compound & functional & remark & enthalpy of formation [eV/atom] \\
\hline
orthorhombic RuB$_2$ & optB88-vdW//rev-vdW-DF2 & not checked against measurements; has imaginary modes & -0.25 \\